{"compound": "UPtGa", "space_group": "P-62m", "method": "DFT-HSE06", "heat of formation [eV/atom]": -1.1}
{"compound": "Ca5Pd4Au", "space_group": "P4/mmm", "method": "DFT-PBEsol", "heat of formation [eV/atom]": -0.6}
{"compound": "MnRuBi4", "space_group": "P2/m", "method": "vdW-DF-cx", "remark": "doubtful: it includes the strain energy of another functional's geometry", "heat of formation [eV/atom]": 0.3}
{"compound": "AgCu2Al2", "space_group": "P4/mbm", "method": "PET-OMat-S (machine-learned potential)", "heat of formation [eV/atom]": -0.1}
{"compound": "BaAu2SiS2Se2", "space_group": "P21212", "method": "DFT-PBEsol", "heat of formation [eV/atom]": -0.8}
{"compound": "BaSr3TiCoO8", "space_group": "Amm2", "method": "DFT-PBEsol", "heat of formation [eV/atom]": -2.7}
{"compound": "MgTaRuIr", "space_group": "F-43m", "method": "DFT-PBEsol", "heat of formation [eV/atom]": -0.5}
{"compound": "TiPSe", "space_group": "Immm", "method": "DFT-r2SCAN", "heat of formation [eV/atom]": -1.1}
{"compound": "Ti3Mo2Al", "space_group": "P4/mmm", "method": "optB88-vdW", "remark": "doubtful: it includes the strain energy of another functional's geometry", "heat of formation [eV/atom]": -0.3}
{"compound": "Sc2Pt2Ga3Al", "space_group": "Cm", "method": "DFT-HSE06", "remark": "doubtful: it includes the strain energy of another functional's geometry", "heat of formation [eV/atom]": -1.1}
{"compound": "Pt4NiAu", "space_group": "P4/mmm", "method": "PET-OMat-S (machine-learned potential)", "heat of formation [eV/atom]": 0.0}
{"compound": "V4Co2Ni3", "space_group": "Fmm2", "method": "PET-OMat-S (machine-learned potential)", "heat of formation [eV/atom]": -0.1}
{"compound": "Ru4Rh3Ni", "space_group": "P-6m2", "method": "MACE-MPA-0 (machine-learned potential)", "heat of formation [eV/atom]": 0.0}
{"compound": "CuAuAg3", "space_group": "C2/c", "method": "DFT-PBEsol", "heat of formation [eV/atom]": 0.0}
{"compound": "TaNb2WMo4", "space_group": "P2/m", "method": "DFT (LDA)", "heat of formation [eV/atom]": -0.1}
{"compound": "SrCa2PdAl3Ge2", "space_group": "Amm2", "method": "DFT-HSE06", "heat of formation [eV/atom]": -0.6}